Computed values

When V3Mn3Sn2 in Pm, #6 (-1% strain applied along the [010] axis) is calculated with PBEsol, the distance from vanadium to the furthest atom in its first coordination sphere is 3.134 Å and the avg. transverse strain εT is 0.302 %.

When CdSiSb2 in R3m, #160 is calculated with rev-vdW-DF2, the calculated density is 5.056 g/cm³, the average nearest-neighbour interatomic distance is 2.652 Å, the a-axis lattice constant is 4.464 Å, the unit-cell edge length c is 21.92 Å and the average of the 3 shortest interatomic distances from the Cd site is 2.737 Å.

We ran GFN1-xTB (tight binding) on ordered AlP0.8As0.2 in I-4, #82 (under biaxial strain of -3% in the (001) plane, other dimensions fixed) and found that its strain energy per atom is 20.26 meV/atom and its ⟨σ∥⟩ (tension positive) is -5.423 GPa.

When Na2Au2PbGe in Cm, #8 ((001) plane strained biaxially by +1.5%) is calculated with PET-OMAD-S (machine-learned potential), the strain energy per atom is 1.871 meV/atom and the ⟨σ∥⟩ (tension positive) is 0.911 GPa.

We ran MACE-MPA-0 (machine-learned potential) on TiIrO4 in Cmmm, #65 (+1% strain applied along the [001] axis) and found that its lowest zone-center optical phonon frequency (negative if imaginary) is -181.8 cm-1.

We ran PBEsol on ordered Cd0.5Zn0.5O in P3m1, #156 ((0001) plane strained biaxially by -2.25%) and found that its lowest zone-center optical phonon frequency (negative if imaginary) is 56.59 cm-1.

When PdCoO2 delafossite ((0001) plane strained biaxially by +1%) is calculated with LDA, the strain energy per atom is 2.298 meV/atom and the ⟨σ∥⟩ (tension positive) is 4.012 GPa.

When Fe2B in I4/mcm is calculated with PBE, the computed band gap is 0.00 eV. When it is measured, the band gap is 0 eV (a metal, no gap).